crystal  space group  case  functional  result
PtAg3  I4/mmm  -  HSE12s+SOC  N(E) within ~0.2 eV of EF 0.233 states/eV per atom; average Fermi velocity 11.24 10⁵ m/s
Cd3Hg2Zn3S8  P3m1  neutral Zn-on-Hg antisite (site 2 of 2), 48-atom cell  PBEsol  avg. 1NN radial relaxation around the defect (+ outward, − inward) -0.182 Å; maximum change in position of a host atom 0.203 Å